First-principles data

crystal  symmetry  functional  remark  result
Na5PO4Te  P4/nmm  TASK  doubtful  m_h* (harmonic average over directions) 2.079 m₀
Ni₃Fr₂S₄  Fmmm, no. 69  r2SCAN+rVV10  doubtful  m_h* (harmonic average over directions) 2.198 m₀
InGa2AlAs4  C2  GGA-PBEsol  -  m_h* (harmonic average over directions) 0.092 m₀; enthalpy of mixing ΔH_mix from the I-42m end members In₃AlAs₄ and Ga₃AlAs₄ 5.964 meV/atom
BaAsP₂  P-1, no. 2  GGA-PBEsol  doubtful: the gap is so narrow that the bands may be inverted  m_h* (harmonic average over directions) 0.483 m₀